According to r2SCAN meta-GGA, Au1 Pd1 Pt4 in P4/mmm has an average DOS within approximately ±0.4 eV of the Fermi level of 1.255 states/eV per atom.
At the BEEF-vdW level, the neutral V_Sb defect (site 1 of 4) in Cd1 In4 Sb4 Se1 in Cm (30-atom supercell) shows a calculated energy of the lowest unoccupied state relative to the highest occupied state of 0.000 eV.